Simulation summary

crystal & space group & theory & result \\
\hline
KPbAs (potassium lead arsenide) & P63mc & r2SCAN+rVV10 & n(K 3p) per atom summed over filled states 6.0; occupied K 3p band centre relative to the VBM -14.83 eV; n(Pb 6s) per atom summed over filled states 1.7; occupied Pb 6s band centre relative to the VBM -8.23 eV; n(Pb 6p) per atom summed over filled states 2.3; n(As 4s) per atom summed over filled states 1.7 \\
NaMg2V3O10 (sodium magnesium vanadium oxide) & P-1 & r2SCAN & n(V 3d) per atom summed over filled states 2.9; occupied V 3d band centre relative to the VBM -3.19 eV; n(O 2p) per atom summed over filled states 4.9; occupied O 2p band centre relative to the VBM -2.16 eV \\
intermetallic NiPt & Cmmm & r2SCAN & n(Ni 3d) per atom summed over filled states 8.8; centre of gravity of the occupied Ni 3d states with respect to the Fermi energy -2.14 eV; n(Pt 5d) per atom summed over filled states 9.0; centre of gravity of the occupied Pt 5d states with respect to the Fermi energy -3.84 eV \\
C30H38N6O4 & P-1 & r2SCAN+rVV10 & n(N 2p) per atom summed over filled states 3.4; occupied N 2p band centre relative to the VBM -4.68 eV \\
Zr2Ti3S2 (zirconium titanium sulfide) & C2/m & r2SCAN & n(Zr 4d) per atom summed over filled states 3.3; centre of gravity of the occupied Zr 4d states with respect to the Fermi energy -1.81 eV; n(Ti 3d) per atom summed over filled states 3.1; centre of gravity of the occupied Ti 3d states with respect to the Fermi energy -1.59 eV; n(S 3p) per atom summed over filled states 4.5; centre of gravity of the occupied S 3p states with respect to the Fermi energy -6.20 eV \\
ThGeSe & I4/mmm & r2SCAN & n(Th 6d) per atom summed over filled states 2.6; n(Th 5f) per atom summed over filled states 0.6; centre of gravity of the occupied Th 5f states with respect to the Fermi energy -2.14 eV; n(Ge 4s) per atom summed over filled states 1.4; centre of gravity of the occupied Ge 4s states with respect to the Fermi energy -8.00 eV; n(Ge 4p) per atom summed over filled states 2.6 \\
enstatite (magnesium metasilicate) & - & r2SCAN & n(Si 3p) per atom summed over filled states 0.9; occupied Si 3p band centre relative to the VBM -4.39 eV; n(O 2p) per atom summed over filled states 5.3; occupied O 2p band centre relative to the VBM -2.59 eV \\
GdNb2O6 (gadolinium niobium oxide) & P-1 & r2SCAN & n(O 2p) per atom summed over filled states 4.9; occupied O 2p band centre relative to the VBM -5.78 eV \\
CmIr2 & Fd-3m & r2SCAN & number of electrons in occupied 6d states per curium atom 2.3; centroid of the occupied Cm 6d PDOS (E_F = 0) -3.19 eV; number of electrons in occupied 5f states per curium atom 7.1; centroid of the occupied Cm 5f PDOS (E_F = 0) -3.14 eV; n(Ir 5d) per atom summed over filled states 7.9; centre of gravity of the occupied Ir 5d states with respect to the Fermi energy -2.93 eV \\
CoMoO3(SeO3)·H2O & P-1 & r2SCAN+U & n(Se 4p) per atom summed over filled states 2.1; occupied Se 4p band centre relative to the VBM -5.05 eV; n(O 2p) per atom summed over filled states 4.9; occupied O 2p band centre relative to the VBM -3.28 eV \\
CrCuCsTeSe2 & P21/m & r2SCAN+rVV10 & n(Te 5s) per atom summed over filled states 1.8; centre of gravity of the occupied Te 5s states with respect to the Fermi energy -11.41 eV; n(Te 5p) per atom summed over filled states 4.6; centre of gravity of the occupied Te 5p states with respect to the Fermi energy -2.86 eV; n(Se 4p) per atom summed over filled states 4.8; centre of gravity of the occupied Se 4p states with respect to the Fermi energy -2.61 eV \\
Sb2Si3O9 & P63/m & r2SCAN+rVV10 & n(Sb 5s) per atom summed over filled states 1.6; occupied Sb 5s band centre relative to the VBM -5.55 eV; n(Sb 5p) per atom summed over filled states 1.4; occupied Sb 5p band centre relative to the VBM -3.88 eV; n(Si 3p) per atom summed over filled states 0.9; occupied Si 3p band centre relative to the VBM -5.32 eV \\